Task: estimate the r2SCAN+rVV10 result for Sr2SBr2 in P-3m1.
Answer: magnetic moment 0.00 Bohr magnetons per atom

Task: estimate the PBE0 result for the scandium molybdenum oxide ScMoO4 in P-1.
Answer: ΔEf -2.65 eV per atom